Formula, Space group, System, Functional, Result, measured
MgHgSiGeAs4, #82, -, r2SCAN+D3(BJ), reciprocal of the direction-averaged inverse hole effective mass 0.158 m_0; excess enthalpy over a mechanical mixture of I-4 MgHgSi2As4 and I-4 MgHgGe2As4 -0.380 meV atom⁻¹, -
Hf2AlB6, P6/mmm, -, MS2, density of states within about 0.2 eV of the Fermi energy 0.150 states/eV per atom, -
MgAl2O4, Cmcm, +0.5% uniaxial strain along [001], G0W0+BSE, BSE refractive index at 589 nm 1.767, "unstrained MgAl2O4 (spinel, Fd-3m): refractive index = 1.718 (at 589 nm, red gem spinel)"
Zn3Cd2In2S8, #22, -, PET-OMAD-S (machine-learned potential), bulk modulus B0 51 GPa, -